DFT-r2SCAN run on wurtzite GaN (P63mc, hexagonal), N vacancy adjacent to Mg substituting for Ga, charge 0, atom: Mg with 3 N at 2.00 Å, part of the defect (remark: the vacancy's electrons may be shared out unevenly) finished: ground-state Bader charge of Mg = 1.60 e
harmonic transition-state theory on rev-vdW-DF2 run on dissociation of adsorbed AlH(CH3)Cl into AlH(CH3)* and Cl* on Al-terminated Al3Ta(110) (remark: this method missed its lab check on barriers) finished: decadic logarithm of the forward rate coefficient in s⁻¹ at 200 °C = 8.7, decadic logarithm of the forward rate coefficient in s⁻¹ at 300 °C = 9.4, decadic logarithm of the forward rate coefficient in s⁻¹ at 400 °C = 9.9, log10 of the reverse rate coefficient in s⁻¹ per surface site at 300 °C, for unit coverages of the reacting species = 12.9, base-10 logarithm of the reactive sticking coefficient at 300 °C = 0.0
optB88-vdW//rev-vdW-DF2 run on dissociation of adsorbed CH3CH2CHC into adsorbed CH3CHCHC and H on Ir(211) (remark: the same calculation in rev-vdW-DF2 missed its lab check) finished: reaction barrier measured from the adsorbed reactant = 0.65 eV
LAK on r²SCAN geometries run on amorphous InGaZnO_x (In/Ga/Zn molar ratio 2/1/1), O atom (bonded to 3 In; 3.98 Å from the defect) at interstitial H (charge +1; as a hydroxyl; nearest metals In at 2.6 Å, Ga at 2.6 Å, In at 2.7 Å, Ga at 2.8 Å and In at 2.8 Å) (remark: such values missed their lab check; a learned potential made the glass) finished: ¹⁷O QCC (C_Q) = -2.53 MHz
DFT-r2SCAN run on amorphous In-Ga-Zn oxide (In:Ga:Zn = 2:1:2), O atom (bonded to 2 In and 2 Zn; 3.73 Å from the defect) at interstitial H (charge +1; as a hydroxyl; nearest metals In at 2.5 Å, In at 2.7 Å, In at 2.8 Å, Zn at 2.8 Å and In at 2.9 Å) (remark: not checked against measurements; a learned potential made the glass; includes a lasting rearrangement of the glass; without the cell's charged background, about 0.2 eV higher per unit of positive charge; with the core hole its sign may differ) finished: initial-state O 1s core-level binding energy shift relative to the O average in the defect-free film = 0.25 eV, ΔEB(O 1s, initial state) with respect to the same site in the defect-free cell = 0.10 eV
transition-state theory on optB88-vdW//r²SCAN+rVV10 run on methylated amorphous SiO2 (a model of SiOCH), with 2.8 Si-CH3 and 1.4 OH per nm², reaction OH* + ethanedithiol → C2H5S2* + H2O (ethanedithiol = 1,2-ethanedithiol), 1.45 nm² cell, gas at 10 Pa (remark: r2SCAN+rVV10 missed its lab check on sticking probabilities; a lower path may exist; one patch of a glass that a learned potential made; the slab may have a lower form; with estimated vibrations) finished: lg(r_net / s⁻¹) per site, competing pathways excluded, T = 150 °C = -10.9, lg(r_net / s⁻¹) per site, competing pathways excluded, T = 250 °C = -8.9, lg(r_net / s⁻¹) per site, competing pathways excluded, T = 350 °C = -7.5, lg(r_net / s⁻¹) per site, competing pathways excluded, T = 450 °C = -6.5
r²SCAN on r²SCAN+rVV10 geometries run on slab model of the tetragonal ZrO2 (101) surface (P42/nmc, free-standing, 6 cation layers), indexed on a 3.6 × 3.6 × 5.2 Å cell, bare, doped with 1 Ti for Zr per 45 Å² cell, dopants in the middle layers (remark: not checked against measurements) finished: E_sol (from rutile TiO2, releasing m-ZrO2) = 0.275 eV per Ti, magnitude of the change in the vacuum-level step ΔE_vac due to doping = 0.02 eV
DFT-HSE06 run on nitrogen on oxygen's site with extra hydrogen near the interface of amorphous SiO2 on amorphous InGaZnO4, model 2, 1.8 Å deep in a-SiO2, measured from interface 1 (remark: one site in one model; the passivant doesn't stay bonded at the defect) finished: integrated spin density in charge state +3 = 1 Bohr magnetons, largest Hirshfeld atomic magnetic moment, on N, in charge state +3 = 0.58 Bohr magnetons
PBEsol ΔSCF on r²SCAN+rVV10 geometries run on 0.5 ML O(3-fold hollow)/Mo(110)-(2×1), N atom (bonded to H, N and C) of intact adsorbed benzotriazole, adsorbate coverage of 0.89 per nm² (remark: not checked against measurements) finished: core-level N 1s binding-energy shift (relative to N bonded to H, C and N in gaseous benzotriazole, after adding the adsorbate-free surface's work function) = -1.24 eV
PBE0-D3(BJ)//ωB97X-D3(BJ) run on gas-phase dissociative ionization e⁻ + AlH3(NMe3) → AlH2(NMe3)⁺ + H + 2 e⁻ (remark: not checked against measurements) finished: 0 K thermochemical limit for the reaction = 8.86 eV
RPBE ΔSCF on r²SCAN+rVV10 geometries run on adsorbate-free W(110), N atom (in C6H17N3Si; bonded to 2 C and Si, and to W of the surface; N-C 1.47 to 1.48 Å, N-Si 1.85 Å, N-surface W 2.31 Å) of reacted SiH(NMe2)3 (split into C6H18N3Si (on W) and H (on W)), adsorbate coverage of 0.88 per nm² (remark: not checked against measurements; other products may be lower) finished: shift in nitrogen 1s binding energy from that of nitrogen bonded to 2 C and Si in tris(dimethylamino)silane vapour, on adding the work function of the surface without the adsorbate = 0.11 eV
DFT-r2SCAN run on an O vacancy in amorphous InGaZnO4 (cooled at 270 K/ps), 168-atom sample no. 5, Fermi level at the conduction band minimum, against ½O2 (remark: a learned potential made the glass; not checked against measurements; corrected for the glass's own relaxation) finished: formation energy of the most favorable site in the +2 charge state = 2.18 eV